- ErGa intermetallic [Cmcm]: MACE-MPA-0 (machine-learned potential) mean atomic volume 23.3 Å³/atom
- cesium barium tin sulfide (Cs2BaSn2S4) [C2/m]: HSE06 mean atomic volume 34.3 Å³/atom